Relaxed structures from a DFT study of these cases:
- an O vacancy with added NH near the interface of monoclinic HfO2(001) on amorphous SiO2
- an O vacancy near the interface of monoclinic HfO2(001) on amorphous SiO2

They can include metastable forms and reference structures, such as a clean host or a free molecule. Learned potentials proposed many of the starting structures, and made any amorphous part.

A periodic cell (HHf50NO177Si39), relaxed in r2SCAN:
268
Lattice="11.4649 0 0 0.1224 11.5557 0 0 0 26.6217" pbc="T T T"
O 10.488 1.84 0.113
O 0.523 4.086 0.059
O 2.87 8.643 0.087
O 7.928 8.834 0.117
O 3.445 11.325 0.092
O 1.155 6.741 0.187
O 6.16 4.169 0.31
O 2.779 2.301 0.511
O 9.631 5.31 0.521
O 0.581 9.32 0.499
O 7.446 0.252 0.636
Hf 5.672 11.406 0.704
O 5.444 7.021 0.773
Hf 3.533 6.784 0.968
Hf 9.992 9.019 0.979
Hf 0.779 2.238 1.227
Hf 7.765 4.492 1.256
Hf 9.122 0.786 1.412
Hf 4.731 3.195 1.388
Hf 0.134 5.592 1.583
Hf 2.405 10.099 1.553
Hf 6.821 7.987 1.691
O 1.197 0.319 1.781
O 8.309 2.685 1.817
O 3.617 4.897 1.758
O 5.863 9.732 1.905
O 10.632 7.36 2.003
O 5.477 1.45 2.368
O 10.134 10.69 2.406
O 0.919 3.779 2.546
O 7.752 6.167 2.475
O 3.296 8.362 2.575
O 10.817 1.75 2.74
O 8.617 8.671 2.732
O 6.299 4.023 2.833
O 1.691 6.282 2.811
O 3.865 10.969 2.78
O 3.545 2.851 3.236
O 10.334 5.121 3.232
O 8.148 0.558 3.301
O 1.248 9.734 3.271
O 5.892 7.58 3.513
Hf 0.215 0.004 3.658
Hf 7.149 2.297 3.699
Hf 2.627 4.621 3.704
Hf 9.504 6.975 3.72
Hf 4.841 9.353 3.763
Hf 3.981 1.054 4.039
Hf 1.783 7.937 4.143
Hf 8.674 10.3 4.11
Hf 10.868 3.354 4.158
Hf 6.33 5.689 4.188
O 1.948 0.765 4.426
O 8.861 3.049 4.505
O 4.333 5.389 4.487
O 6.663 10.023 4.472
O 11.239 7.566 4.567
O 5.878 1.308 5.048
O 1.319 3.634 5.103
O 8.237 5.926 5.128
O 10.557 10.547 5.056
O 3.662 8.245 5.181
O 11.154 1.463 5.319
O 6.607 3.775 5.397
O 2.076 6.079 5.417
O 8.961 8.384 5.384
O 4.384 10.724 5.365
O 3.607 2.047 5.91
O 1.378 8.988 5.929
O 10.507 4.373 5.967
O 8.288 11.281 5.951
O 5.979 6.585 6.076
Hf 1.599 1.72 6.293
Hf 6.294 10.947 6.312
Hf 8.487 4.053 6.356
Hf 3.945 6.358 6.387
Hf 10.862 8.627 6.355
Hf 9.919 0.419 6.717
Hf 5.332 2.731 6.728
Hf 0.783 5.057 6.791
Hf 7.729 7.345 6.808
Hf 3.119 9.655 6.779
O 8.957 2.221 7.118
O 4.389 4.521 7.149
O 6.737 9.113 7.124
O 2.182 11.456 7.102
O 11.329 6.855 7.221
O 6.229 1.034 7.679
O 1.674 3.346 7.716
O 10.91 10.289 7.658
O 8.598 5.649 7.786
O 4.049 7.942 7.801
O 0.096 1.295 7.889
O 7.029 3.623 8.007
O 2.477 5.92 8.04
O 9.384 8.212 8.046
O 4.816 10.501 7.958
O 2.037 9.271 8.524
O 8.885 0.091 8.572
O 4.274 2.392 8.553
O 11.174 4.713 8.616
O 6.702 7.031 8.72
Hf 7.932 1.861 8.914
Hf 1.048 11.086 8.926
Hf 3.347 4.202 8.962
Hf 5.722 8.804 8.975
Hf 10.258 6.515 9.064
Hf 4.744 0.564 9.307
Hf 0.146 2.855 9.346
Hf 9.475 9.842 9.426
Hf 7.126 5.193 9.453
Hf 2.541 7.548 9.456
O 2.76 0.091 9.759
O 9.632 2.511 9.831
O 7.447 9.562 9.755
O 5.118 4.868 9.868
O 0.588 7.066 9.893
O 11.359 9.927 10.191
O 6.623 0.805 10.283
O 2.054 3.142 10.303
O 0.472 1.017 10.396
O 8.977 5.393 10.434
O 4.465 7.735 10.458
O 7.344 3.267 10.55
O 2.861 5.564 10.632
O 5.17 10.207 10.557
O 9.708 7.888 10.715
O 4.327 1.581 11.079
O 2.189 8.895 11.146
Hf 2.256 1.289 11.338
O 11.279 3.863 11.257
O 9.084 10.932 11.261
O 6.72 6.076 11.543
Hf 9.243 3.631 11.601
Hf 0.136 8.235 11.648
Hf 7.143 10.459 11.62
Hf 4.723 5.864 11.653
Hf 6.142 2.188 11.806
Hf 3.914 9.406 11.935
Hf 1.566 4.583 12.041
Hf 8.435 6.989 12.377
O 7.571 8.735 12.37
O 4.952 3.798 12.49
O 1.493 6.856 12.513
O 3.126 11.265 12.628
Hf 10.485 11.437 12.652
O 2.514 2.831 12.841
O 0.802 0.585 12.881
O 7.283 0.742 12.939
O 11.001 9.616 12.86
O 9.629 1.906 12.978
O 4.023 7.699 13.049
O 7.481 3.179 13.082
O 9.37 4.879 13.143
O 10.492 7.003 13.12
O 5.565 10.505 13.082
O 3.288 5.384 13.287
Si 3.968 3.013 13.549
Si 2.698 6.868 13.594
O 4.78 1.533 13.672
O 0.514 4.767 13.677
Si 8.188 1.891 13.754
Si 1.932 11.237 13.757
Si 10.616 5.563 13.94
O 1.874 9.626 13.994
O 8.043 6.879 14.349
Si 5.29 11.554 14.279
N 10.197 11.271 14.724
O 3.82 3.475 15.047
O 2.182 7.354 15.063
O 1.902 0.367 15.228
O 4.201 10.751 15.176
H 10.096 0.581 15.253
O 6.25 0.302 15.418
O 8.146 1.935 15.381
Si 1.524 8.812 15.39
O 10.462 5.447 15.548
O 11.416 8.854 15.63
O 8.824 9.076 15.585
Si 8.139 7.617 15.761
Si 10.173 9.932 15.785
Si 3.012 11.052 16.22
Si 6.862 1.49 16.312
O 6.664 7.805 16.387
O 5.887 2.774 16.516
Si 4.498 3.618 16.49
O 2.293 9.639 16.573
O 4.669 5.203 16.726
O 8.92 6.839 16.979
Si 10.22 5.898 17.075
O 10.268 10.475 17.322
O 3.366 0.343 17.48
O 3.413 3.015 17.518
O 11.515 6.727 17.609
O 4.476 7.771 17.627
Si 6.006 8.344 17.742
O 7.168 0.846 17.761
O 6.265 9.935 17.796
Si 4.114 6.202 17.882
O 2.533 6.026 18.043
O 10.027 4.691 18.18
Si 3.03 1.689 18.335
O 1.46 1.658 18.668
Si 7.011 11.072 18.684
Si 1.153 6.435 18.756
Si 10.072 10.6 18.915
O 4.897 5.71 19.211
O 6.566 7.744 19.158
O 8.472 10.622 19.241
O 10.687 0.393 19.415
O 3.979 1.683 19.62
O 1.392 7.745 19.65
Si 10.693 4.405 19.66
O 0.621 5.232 19.697
O 10.788 9.385 19.728
Si 0.343 1.471 19.833
O 5.955 11.338 19.884
O 11.015 2.861 19.967
Si 6.072 6.467 20.02
O 7.322 5.491 20.28
Si 0.722 8.966 20.441
O 1.807 10.181 20.424
Si 4.817 0.775 20.656
O 9.746 4.887 20.882
O 1.146 1.031 21.194
O 3.66 0.026 21.547
O 5.821 1.74 21.458
Si 8.279 5.049 21.509
O 5.409 6.84 21.462
Si 2.176 11.275 21.576
O 5.175 4.208 21.965
O 0.48 8.559 21.999
O 7.708 3.628 22.108
Si 6.213 3.019 22.342
Si 5.002 5.714 22.553
O 8.265 6.224 22.65
O 1.697 10.633 23.009
O 3.52 5.845 23.12
Si 0.721 9.357 23.39
O 5.99 5.834 23.829
O 6.038 2.473 23.867
Si 7.38 6.615 23.971
O 10.758 9.824 23.961
O 10.107 0.708 24.34
O 7.091 8.174 24.256
O 11.223 2.986 24.421
O 1.708 4.662 24.371
O 8.259 10.415 24.511
O 3.523 1.433 24.587
Si 3.213 5.174 24.573
O 1.325 8.419 24.568
O 10.713 5.509 24.755
Si 9.786 10.773 24.814
Si 4.806 2.429 24.895
O 4.148 3.894 24.934
Si 0.325 4.359 25.07
Si 11.081 1.613 25.213
O 8.145 6.026 25.276
Si 7.255 9.412 25.308
O 1.119 1.067 25.669
O 3.442 6.217 25.726
O 5.925 10.197 25.735
Si 9.679 6.222 25.768
Si 2.754 1.095 25.978
O 10.128 7.734 25.998
Si 1.371 8.225 26.174
O 5.223 1.833 26.365
O 9.959 10.772 26.432

A periodic cell (HHf50NO177Si39), relaxed in r2SCAN:
268
Lattice="11.4649 0 0 0.1224 11.5557 0 0 0 26.6217" pbc="T T T"
O 0.528 4.087 0.05
O 10.488 1.841 0.102
O 2.876 8.65 0.091
O 7.932 8.841 0.109
O 3.444 11.326 0.085
O 1.166 6.739 0.2
O 6.149 4.17 0.3
O 2.774 2.302 0.508
O 9.64 5.304 0.526
O 0.583 9.318 0.513
O 7.446 0.256 0.622
Hf 5.672 11.409 0.688
O 5.452 7.018 0.755
Hf 3.542 6.787 0.953
Hf 9.99 9.023 0.976
Hf 0.775 2.24 1.221
Hf 7.756 4.497 1.24
Hf 9.118 0.792 1.401
Hf 4.723 3.199 1.384
Hf 2.403 10.105 1.55
Hf 0.13 5.59 1.582
O 3.607 4.904 1.748
Hf 6.819 7.993 1.678
O 1.187 0.32 1.772
O 8.305 2.693 1.805
O 5.853 9.733 1.889
O 10.628 7.361 2
O 5.47 1.453 2.361
O 10.128 10.696 2.398
O 0.911 3.779 2.542
O 7.746 6.171 2.462
O 3.288 8.361 2.566
O 10.811 1.754 2.739
O 8.611 8.676 2.722
O 6.293 4.027 2.822
O 1.677 6.281 2.817
O 3.858 10.975 2.772
O 3.543 2.861 3.23
O 10.326 5.123 3.231
O 8.14 0.566 3.286
O 1.247 9.744 3.273
O 5.888 7.587 3.498
Hf 0.211 0.01 3.655
Hf 7.142 2.302 3.687
Hf 2.618 4.626 3.697
Hf 9.493 6.978 3.711
Hf 4.835 9.358 3.748
Hf 3.973 1.061 4.027
Hf 1.772 7.94 4.13
Hf 8.666 10.308 4.098
Hf 10.858 3.36 4.155
Hf 6.317 5.694 4.175
O 1.936 0.795 4.405
O 8.853 3.047 4.503
O 4.32 5.398 4.474
O 6.653 10.039 4.455
O 11.227 7.564 4.562
O 5.865 1.321 5.034
O 10.549 10.557 5.047
O 1.31 3.643 5.099
O 8.222 5.934 5.117
O 3.649 8.254 5.159
O 11.149 1.475 5.336
O 4.371 10.732 5.346
O 6.599 3.787 5.387
O 2.062 6.085 5.416
O 8.948 8.393 5.372
O 3.595 2.051 5.904
O 1.363 8.977 5.921
O 8.28 11.302 5.93
O 10.498 4.386 5.963
O 5.957 6.593 6.057
Hf 1.591 1.742 6.286
Hf 10.85 8.624 6.343
Hf 6.279 10.965 6.297
Hf 8.478 4.061 6.35
Hf 3.927 6.361 6.38
Hf 9.905 0.421 6.712
Hf 5.317 2.753 6.717
Hf 3.107 9.658 6.745
Hf 0.774 5.067 6.788
Hf 7.702 7.349 6.79
O 2.138 11.451 7.04
O 8.967 2.239 7.127
O 4.365 4.536 7.139
O 6.713 9.125 7.096
O 11.316 6.861 7.233
O 10.883 10.279 7.648
O 6.212 1.052 7.657
O 1.653 3.356 7.711
O 8.578 5.655 7.773
O 4.006 7.96 7.767
O 0.1 1.295 7.947
O 4.781 10.524 7.931
O 7.016 3.631 7.998
O 2.446 5.922 8.044
O 9.352 8.199 8.031
O 8.832 0.088 8.524
O 4.278 2.433 8.541
O 2.006 9.303 8.508
O 11.156 4.713 8.626
O 6.669 7.038 8.687
Hf 7.912 1.877 8.905
Hf 5.67 8.811 8.942
Hf 1.086 11.118 8.88
Hf 3.322 4.212 8.979
Hf 10.232 6.52 9.07
Hf 4.705 0.6 9.287
Hf 0.163 2.897 9.373
Hf 7.098 5.21 9.441
Hf 9.388 9.835 9.359
Hf 2.496 7.561 9.455
O 2.708 0.25 9.67
O 7.398 9.542 9.72
O 9.637 2.451 9.863
O 5.092 4.891 9.865
O 0.532 7.106 9.919
O 11.266 10.125 10.215
O 6.595 0.84 10.253
O 2.026 3.174 10.305
O 8.963 5.392 10.413
O 4.433 7.734 10.392
O 0.453 0.989 10.539
O 7.333 3.294 10.54
O 5.142 10.234 10.509
O 2.829 5.604 10.644
O 9.691 7.926 10.721
O 4.321 1.622 11.074
O 2.115 8.85 11.108
O 8.977 10.961 11.142
O 11.257 3.871 11.264
Hf 2.311 1.211 11.528
O 6.709 6.11 11.518
Hf 9.219 3.627 11.593
Hf 4.704 5.923 11.639
Hf 7.068 10.459 11.601
Hf 0.114 8.259 11.707
Hf 6.132 2.196 11.796
Hf 3.861 9.472 11.897
Hf 10.757 11.534 11.852
Hf 1.559 4.594 12.04
Hf 8.409 7.019 12.366
O 7.534 8.753 12.362
O 3.05 11.153 12.362
O 5.003 3.847 12.501
O 1.46 6.896 12.578
O 11.017 9.835 12.728
O 9.643 1.674 12.799
O 2.539 2.894 12.848
O 7.216 0.671 12.881
O 4.013 7.725 13.006
O 0.74 0.707 13.104
O 7.6 3.078 13.059
O 9.361 4.924 13.098
O 5.48 10.498 13.083
O 10.474 7.07 13.164
O 3.284 5.412 13.285
O 4.759 1.57 13.622
Si 8.25 1.712 13.647
Si 3.995 3.081 13.551
Si 2.714 6.908 13.597
O 0.486 4.79 13.667
Si 10.591 5.588 13.937
Si 5.041 0.021 14.248
O 8.039 6.895 14.34
O 1.59 9.888 14.267
Si 0.876 11.376 14.456
O 3.881 3.516 15.058
O 2.293 7.461 15.065
O 3.985 10.928 15.114
N 10.756 11.19 15.111
O 8.218 1.685 15.28
O 6.151 0.261 15.387
O 10.405 5.4 15.538
Si 1.564 8.844 15.519
O 8.909 9.106 15.478
O 1.649 0.526 15.641
H 10.341 0.47 15.611
Si 8.187 7.66 15.734
O 11.467 8.648 15.86
Si 10.288 9.775 15.971
Si 6.891 1.402 16.237
Si 2.927 11.14 16.301
O 6.004 2.761 16.427
O 6.729 7.855 16.387
Si 4.606 3.605 16.483
O 2.344 9.66 16.702
O 4.77 5.186 16.76
O 9.001 6.917 16.959
Si 10.233 5.883 17.067
O 3.541 2.995 17.523
O 10.117 10.208 17.512
O 3.451 0.338 17.566
O 0.124 6.613 17.573
O 7.21 0.796 17.703
O 4.55 7.74 17.654
Si 6.072 8.329 17.768
Si 4.184 6.173 17.912
O 6.335 9.913 17.855
O 2.602 6.01 18.089
O 9.993 4.707 18.202
Si 3.083 1.708 18.366
O 1.5 1.71 18.658
Si 7.021 11.097 18.718
Si 1.188 6.381 18.759
Si 10.032 10.562 19.069
O 4.953 5.68 19.247
O 6.647 7.699 19.165
O 10.748 0.359 19.349
O 8.446 10.72 19.414
O 1.329 7.718 19.636
O 3.955 1.759 19.708
Si 10.697 4.383 19.661
O 0.648 5.173 19.691
Si 0.369 1.463 19.798
O 10.989 2.824 19.934
O 10.734 9.389 19.944
O 5.91 11.396 19.851
Si 6.132 6.441 20.041
O 7.373 5.457 20.308
O 1.812 10.131 20.449
Si 0.722 8.921 20.5
Si 4.8 0.802 20.687
O 9.79 4.861 20.917
O 1.15 1.005 21.166
O 5.833 1.715 21.515
Si 8.321 5.019 21.543
O 5.465 6.832 21.477
O 3.656 0.011 21.558
Si 2.173 11.254 21.576
O 5.215 4.2 21.975
O 7.743 3.599 22.138
O 0.554 8.479 22.054
Si 6.242 3.008 22.37
Si 5.029 5.706 22.558
O 8.291 6.196 22.683
O 1.686 10.633 23.016
O 3.538 5.837 23.103
Si 0.736 9.342 23.41
O 5.998 5.828 23.85
O 6.059 2.488 23.902
O 10.759 9.806 23.95
Si 7.389 6.605 23.988
O 10.12 0.7 24.327
O 7.105 8.168 24.254
O 11.231 2.985 24.413
O 1.704 4.681 24.357
O 8.265 10.416 24.5
O 3.528 1.437 24.584
Si 3.213 5.182 24.559
O 1.336 8.42 24.594
O 10.705 5.504 24.753
Si 9.795 10.765 24.802
Si 4.806 2.438 24.901
O 4.136 3.897 24.935
Si 0.327 4.36 25.062
Si 11.085 1.611 25.203
O 8.14 6.025 25.307
Si 7.261 9.414 25.297
O 1.121 1.066 25.662
O 3.443 6.232 25.708
O 5.929 10.198 25.72
Si 9.682 6.219 25.775
Si 2.755 1.097 25.972
O 10.134 7.73 26.001
Si 1.376 8.224 26.192
O 5.214 1.835 26.37
O 9.966 10.768 26.42

A periodic cell (HHf50NO177Si39), relaxed in r2SCAN:
268
Lattice="11.4649 0 0 0.1224 11.5557 0 0 0 26.6217" pbc="T T T"
O 0.527 4.077 0.047
O 10.491 1.832 0.092
O 2.89 8.643 0.103
O 7.941 8.837 0.109
O 3.45 11.319 0.087
O 1.188 6.724 0.225
O 6.147 4.161 0.301
O 2.778 2.293 0.51
O 9.644 5.295 0.529
O 0.592 9.303 0.523
O 7.453 0.258 0.609
O 5.472 7.008 0.746
Hf 5.682 11.402 0.672
Hf 3.562 6.779 0.944
Hf 9.998 9.015 0.974
Hf 0.777 2.233 1.211
Hf 7.756 4.495 1.235
Hf 9.125 0.788 1.39
Hf 4.722 3.191 1.382
Hf 0.13 5.578 1.581
Hf 2.41 10.1 1.551
O 3.608 4.902 1.75
Hf 6.828 7.992 1.674
O 1.187 0.312 1.767
O 8.309 2.692 1.806
O 5.855 9.731 1.886
O 10.632 7.353 2.004
O 5.472 1.448 2.364
O 10.129 10.693 2.395
O 0.911 3.771 2.538
O 7.749 6.168 2.46
O 3.292 8.35 2.571
O 10.81 1.75 2.728
O 8.616 8.672 2.723
O 6.297 4.024 2.822
O 1.666 6.269 2.833
O 3.857 10.967 2.78
O 3.545 2.857 3.227
O 10.318 5.113 3.228
O 8.135 0.558 3.272
O 1.248 9.739 3.273
O 5.889 7.583 3.492
Hf 0.211 0.007 3.644
Hf 7.144 2.295 3.68
Hf 2.621 4.622 3.694
Hf 9.495 6.972 3.709
Hf 4.84 9.353 3.745
Hf 3.976 1.059 4.022
Hf 10.857 3.355 4.146
Hf 1.774 7.934 4.124
Hf 8.669 10.309 4.09
Hf 6.32 5.691 4.167
O 1.936 0.799 4.394
O 8.855 3.026 4.518
O 4.322 5.398 4.472
O 6.658 10.03 4.46
O 11.228 7.553 4.568
O 5.866 1.321 5.034
O 10.547 10.555 5.038
O 1.306 3.642 5.092
O 8.221 5.932 5.113
O 3.652 8.252 5.158
O 11.146 1.472 5.322
O 4.378 10.728 5.349
O 6.603 3.789 5.387
O 2.066 6.083 5.42
O 8.951 8.393 5.376
O 3.595 2.053 5.898
O 10.497 4.399 5.95
O 1.367 8.974 5.917
O 8.279 11.327 5.914
O 5.957 6.602 6.05
Hf 1.589 1.746 6.268
Hf 8.481 4.061 6.347
Hf 10.855 8.626 6.338
Hf 6.284 10.967 6.295
Hf 3.93 6.363 6.374
Hf 9.906 0.424 6.702
Hf 5.318 2.754 6.71
Hf 3.114 9.652 6.736
Hf 0.77 5.076 6.776
Hf 7.698 7.355 6.783
O 2.14 11.446 7.014
O 4.366 4.539 7.131
O 6.728 9.139 7.109
O 9.006 2.262 7.174
O 11.329 6.875 7.254
O 10.879 10.285 7.624
O 6.22 1.056 7.659
O 1.644 3.368 7.697
O 8.574 5.665 7.763
O 4.006 7.959 7.766
O 0.101 1.302 7.915
O 4.784 10.523 7.938
O 7.021 3.629 7.995
O 2.442 5.926 8.047
O 9.349 8.196 8.041
O 8.811 0.072 8.511
O 4.276 2.437 8.529
O 2.001 9.296 8.501
O 11.126 4.718 8.609
O 6.665 7.045 8.681
Hf 1.097 11.12 8.84
Hf 7.909 1.871 8.913
Hf 3.33 4.22 8.971
Hf 5.67 8.82 8.953
Hf 10.224 6.526 9.071
Hf 4.704 0.607 9.283
Hf 0.165 2.914 9.344
Hf 7.101 5.216 9.426
Hf 2.509 7.559 9.45
Hf 9.363 9.829 9.359
O 2.712 0.25 9.646
O 5.099 4.904 9.848
O 7.384 9.528 9.758
O 9.653 2.294 9.982
O 0.526 7.101 9.966
O 11.238 10.204 10.181
O 6.588 0.847 10.258
O 2.012 3.205 10.275
O 0.498 1.06 10.448
O 8.971 5.379 10.378
O 4.422 7.753 10.384
O 7.346 3.304 10.529
O 5.137 10.237 10.542
O 2.838 5.616 10.639
O 9.707 7.944 10.751
O 4.31 1.642 11.05
O 2.097 8.846 11.108
O 8.942 10.945 11.141
O 11.238 3.874 11.236
Hf 2.314 1.2 11.515
O 6.725 6.127 11.52
Hf 10.547 0.233 11.633
Hf 9.196 3.654 11.603
Hf 4.716 5.914 11.639
Hf 7.031 10.469 11.645
Hf 0.142 8.232 11.707
Hf 6.119 2.206 11.798
Hf 3.856 9.45 11.922
Hf 1.544 4.594 12.015
O 3.058 11.147 12.304
Hf 8.397 7.048 12.419
O 7.499 8.773 12.414
O 5.001 3.885 12.466
O 1.478 6.873 12.585
O 10.99 9.975 12.662
O 9.623 1.716 12.815
O 2.523 2.889 12.819
O 7.207 0.677 12.873
O 0.672 0.505 12.965
O 4.032 7.656 12.983
O 7.591 3.091 13.057
O 9.357 4.979 13.082
O 10.501 7.112 13.186
O 5.395 10.518 13.158
O 3.276 5.35 13.277
Si 3.972 3.149 13.532
O 4.797 1.656 13.56
O 0.465 4.789 13.636
Si 2.736 6.853 13.612
Si 8.221 1.718 13.671
Si 0.413 10.729 13.866
Si 10.594 5.607 13.953
O 1.623 9.593 14.048
Si 4.904 0.111 14.255
O 8.071 6.91 14.376
O 3.656 11.357 15.004
O 3.848 3.5 15.059
O 2.387 7.36 15.105
N 10.927 11.027 15.162
O 8.124 1.658 15.28
O 6.002 0.253 15.422
O 10.418 5.385 15.543
Si 1.627 8.762 15.484
O 9.004 9.039 15.609
Si 8.223 7.631 15.807
H 0.479 0.348 15.934
O 0.099 8.507 15.898
Si 10.421 9.717 16.045
O 1.392 0.696 16.201
Si 6.813 1.375 16.249
O 5.966 2.758 16.437
O 6.745 7.837 16.409
Si 2.77 11.281 16.36
Si 4.567 3.592 16.494
O 2.411 9.691 16.554
O 4.731 5.178 16.749
O 8.963 6.792 17.013
Si 10.233 5.805 17.099
O 3.517 2.982 17.542
O 3.497 0.308 17.619
O 0.106 6.548 17.614
O 10.305 10.064 17.614
O 7.159 0.779 17.708
O 4.554 7.724 17.667
Si 6.076 8.31 17.785
Si 4.178 6.16 17.92
O 6.339 9.89 17.873
O 2.599 6.009 18.126
O 10.024 4.613 18.224
Si 3.131 1.685 18.415
Si 7.038 11.072 18.727
O 1.581 1.72 18.827
Si 1.18 6.354 18.794
Si 10.089 10.537 19.116
O 4.969 5.649 19.237
O 6.654 7.676 19.179
O 10.791 0.341 19.397
O 8.488 10.712 19.371
O 1.297 7.709 19.647
O 4.077 1.762 19.711
Si 10.721 4.337 19.698
O 0.664 5.142 19.733
Si 0.4 1.437 19.888
O 5.966 11.343 19.905
O 11.01 2.793 20.031
Si 6.141 6.41 20.04
O 10.726 9.404 20.095
O 7.379 5.427 20.319
O 1.838 10.098 20.495
Si 0.732 8.9 20.552
Si 4.854 0.772 20.709
O 9.803 4.856 20.933
O 1.141 0.957 21.275
O 5.468 6.797 21.476
O 3.681 0.003 21.564
O 5.883 1.667 21.569
Si 8.334 5.004 21.552
Si 2.206 11.22 21.62
O 5.23 4.162 21.985
O 0.61 8.423 22.101
O 7.766 3.587 22.163
Si 6.27 2.984 22.39
Si 5.038 5.672 22.556
O 8.295 6.184 22.692
O 3.545 5.805 23.098
O 1.753 10.581 23.067
Si 0.779 9.306 23.438
O 6.082 2.493 23.934
O 6 5.807 23.854
Si 7.388 6.588 23.99
O 10.802 9.788 23.971
O 10.132 0.682 24.32
O 7.103 8.151 24.258
O 11.234 2.977 24.406
O 1.706 4.678 24.364
O 8.291 10.389 24.492
O 3.541 1.428 24.586
Si 3.218 5.171 24.56
O 1.354 8.37 24.62
O 10.704 5.494 24.754
Si 9.819 10.746 24.798
Si 4.814 2.432 24.909
O 4.133 3.885 24.957
Si 0.327 4.351 25.057
Si 11.092 1.601 25.192
O 8.138 6.015 25.317
Si 7.275 9.401 25.289
O 1.128 1.064 25.662
O 3.454 6.23 25.702
O 5.946 10.194 25.712
Si 9.683 6.208 25.776
Si 2.761 1.088 25.97
O 10.142 7.716 26.009
Si 1.391 8.206 26.213
O 5.216 1.824 26.379
O 9.977 10.76 26.42
